Simulation summary

## Li2Sr8B20O36(B2O5)(OH)2 [P-1]
r2SCAN shifted to the HSE06 gap results
onset of direct absorption at 1 per μm: 7.17 eV
calculated onset above band gap: 1.07 eV
onset of direct absorption at 10 per μm: 8.39 eV
direct absorption at 589 nm: 0.00 per μm
efficiency of an ideal solar cell 0.5 μm thick by direct absorption: 0.0 %